First-principles data

Formula, Space group, Case, expt., Theory, Remark, Result
LiHfIr2H6, "Fm-3m, #225", -, -, r2SCAN, -, bulk modulus K 163 GPa
Cs2AuSbCl6, "Fm-3m, #225", -, -, HSE06, -, calculated smallest valence-to-conduction band separation at the same k-point 2.28 eV
antifluorite Rb2Te, Fm-3m, -, Rb2Te (phase not stated): density 3.62 g/cm³ (pycnometric), r2SCAN+rVV10, -, mass per unit volume 3.26 g/cc; signed distance to the hull of all other phases (positive above) 8 meV/atom; atomisation energy per atom 2.58 eV atom⁻¹
TmMn4Ge2, "P42/mnm, #136", "double counting: fixed, kelvin: 600", -, "PBEsol+DMFT at 600 K with a fixed double counting, paramagnetic", 4f levels left out; 4f moments left out, "paramagnetic DMFT band gap 0.0 eV; DMFT long-time local moment along one axis in the paramagnetic state, maximum over sites 3.1 μ_B; largest single-axis instantaneous local moment from dynamical mean-field theory 3.39 μ_B"